Crystal  Case  Theory  Remark  Isotropic component of the ⁹¹Zr hyperfine tensor [MHz]
baddeleyite (zirconium dioxide)  Al dopant on a Zr site next to an Al dopant on a Zr site (Al_Zr–Al_Zr), charge -1, spin 1/2, about C1 symmetry, nucleus: Zr with 7 O at 2.09 to 2.25 Å, 3.42 Å from the atom with the most spin  r2SCAN on HSE06 geometries  this charge is never the stable one; the isotropic part is numerically unsure by about 3 MHz; the isotropic part lacks core polarization; in a test radical the isotropic part was over 25% off the all-electron value  2.94